Simulation summary

crystal & space group & case & theory & result \\
\hline
trigonal ordered TaWS₁.₅Se₂.₅ & #156 & - & rVV10 & density of states N(E) averaged over approximately EF ± 0.4 eV 0.359 states/eV per atom \\
rhombohedral TiCoSi₄ & #166 & - & DFT (r2SCAN) & a-axis lattice constant 3.624 Å; unit-cell parameter c 22.86 Å \\
hexagonal HfOsAs(101̄0) surface & #189 & film thickness 16.9 Å & DFT (r2SCAN) & density of states N(E) averaged over approximately EF ± 0.2 eV 0.461 states/eV per atom \\
tetragonal Ba₂Au₅Ge₃ & #115 & Arᵢ⁰, supercell size: 30 atoms & hybrid DFT (HSE06) & density of states N(E) averaged over approximately EF ± 0.4 eV 0.272 states/eV per atom \\
tetragonal ordered Hg₀.₂Zn₀.₈S & #82 & - & evGW@r²SCAN & calculated widest gap in the density of states around EF 2.884 eV; calculated HOMO-LUMO energy gap ΔEHL 2.884 eV \\
rhombohedral InCr₃VTe₈ & #160 & - & optB88-vdW & density of states N(E) averaged over approximately EF ± 0.4 eV 0.361 states/eV per atom; spin polarisation in the vicinity of the Fermi level 75.89 %; largest on-site spin moment 3.022 μ_B \\
orthorhombic ordered Cd₀.₂Hg₀.₈Se₀.₂Te₀.₈ & #44 & - & PET-OMAD-S (machine-learned potential) & formation enthalpy -0.19 eV atom⁻¹ \\
monoclinic ordered Sr₀.₅Ca₀.₅Mg₂O₃ & #5 & - & DFT (r2SCAN) & CBM effective mass 0.36 m0 \\
hexagonal BaZnSi & #194 & - & DFT (PBEsol) & density of states N(E) averaged over approximately EF ± 0.4 eV 0.437 states/eV per atom \\
monoclinic ordered Pb₂CdS₁.₅Se₁.₅ & #12 & - & hybrid DFT (HSE06) & calculated widest gap in the density of states around EF 0.889 eV; calculated HOMO-LUMO energy gap ΔEHL 0.889 eV \\
monoclinic SrCaAu₃Ag & #5 & - & vdW-DF & calculated Eg 0.00 eV \\
hexagonal TaMnGe & #189 & W_Ta, substituted fraction x = 1/9 & BLYP & density of states N(E) averaged over approximately EF ± 0.4 eV 0.734 states/eV per atom; spin polarisation in the vicinity of the Fermi level 7.91 %; total magnetization of the cell 7.071 μ_B; largest on-site spin moment 0.995 μ_B \\